First-principles data

1. bare TiN(100) surface, surface Ti atom (bonded to 5 N, and to C of the adsorbate; level with the adsorbate-free surface's top heavy atom) beside intact adsorbed acetone, coverage 0.86 per nm²: r2SCAN ΔSCF on r2SCAN+rVV10 geometries (remark: its lab check passed, but had no case like this; its calibration, in a metal, may not carry over) core-level Ti 2p3/2 binding energy (from the Fermi level, calibrated to one measured line) 454.97 eV
2. bare, unpassivated (001) surface of the C54 polymorph of TiSi₂, surface Ti atom (bonded to 7 Si, and to O of the adsorbate; level with the adsorbate-free surface's top heavy atom) beside intact adsorbed acetone, coverage 0.64 per nm²: PBEsol ΔSCF on r2SCAN+rVV10 geometries (remark: its lab check passed, but had no case like this; the thin slab distorts; the surface is metastable, as it has a lower form; its calibration, in a metal, may not carry over) core-level Ti 2p3/2 binding energy (from the Fermi level, calibrated to one measured line) 453.90 eV